- sigma-Ni2P2O7 in P21/c, (010) surface, 4.9 Å film: HSE06 (remark: not the ground state) conduction band minimum below the vacuum level 4.06 eV
- Cu2HgSnTe4 in I-42m, V substituting for Cu, 1 in 8: B3LYP (remark: doubtful: the moment doesn't fit the electron count, so bands are partly filled on this k-mesh) theoretical widest band gap in the vicinity of the Fermi level 0.223 eV, theoretical energy of the lowest unoccupied state relative to the highest occupied state 0.000 eV, net magnetic moment of the simulation cell (spin only) 3.25 μB, largest atomic spin magnetic moment 2.711 μB